DFT results

Task: estimate the r2SCAN result for AgAuHgSiTe4 (I-4).
Answer: E_mix (ref. Ag2HgSiTe4 and Au2HgSiTe4, both I-42m) 1.728 meV/atom